DFT results

MgAl2O4 spinel in Fd-3m
functional: PBEsol
calculated VBM–CBM gap: 5.2 eV

SnGeSi4 in P3m1
functional: HSE03
calculated VBM–CBM gap: 0.6 eV

Co3Cu3Cd2N2 in P-4m2, +2.4% biaxial strain in the (001) plane
functional: HSE03
calculated VBM–CBM gap: 0.0 eV

ordered Ta0.5Nb0.5P in No. 26
functional: rev-vdW-DF2
calculated VBM–CBM gap: 0.0 eV